Nb₄Bi₄PbBaO₁₈(010) surface (Amm2)
functional: r2SCAN meta-GGA
surface energy σ: 1.05 J m-2